formula; symmetry; theory; net spin moment [μB per atom]
ferroelectric orthorhombic ZrO2; -; DFT (r2SCAN); 0.00
Li2MgTiO4; Pna21; DFT (r2SCAN); 0.00
CsCaInSe3; Cmcm; DFT (PBE); 0.00
Ca2Mn2NiAs3; P6_3/mmc; DFT (r2SCAN); 0.00
KAs4O6I; P6/mmm; r2SCAN+rVV10; 0.00
Ca2CuNiN2; P4_2/mnm; DFT (r2SCAN); 0.17
Ca4MnS5; R-3m; DFT (r2SCAN); 0.00
KNaSr2Bi2; I-42d; DFT (PBE); 0.00